{"formula": "shorted metal-ferroelectric-metal structure of Pca2_1 Hf0.5Zr0.5O2(001) with Mo(110) as top and bottom electrodes", "case": "8 cation planes thick, ordered alloy, bcc Mo strained to fit the film, abrupt single-domain model, polarization counted from cubic fluorite, with 1/2 O removed and 1/2 N added for each outermost cation at its top interface, polarized toward the top interface", "xc": "PBEsol on r2SCAN+rVV10 geometries", "remark": "not checked against measurements", "shift of the top interface's electron barrier from the stoichiometric interface's [eV]": -0.03}
{"formula": "short-circuited Pt(001)/PbTiO3(001)/Pt(001) capacitor with a tetragonal P4mm film", "case": "17 cation planes thick, ending in PbO, fcc Pt strained to fit the film, abrupt single-domain model, with Ca in place of all the outermost cations at its top interface, polarized toward the top interface", "xc": "PBEsol on r2SCAN+rVV10 geometries", "remark": "not checked against measurements; carriers spilled into the film in r2SCAN+rVV10, so barriers and fields reflect a pinned band edge, not the interface", "shift of the top interface's electron barrier from the stoichiometric interface's [eV]": -1.08}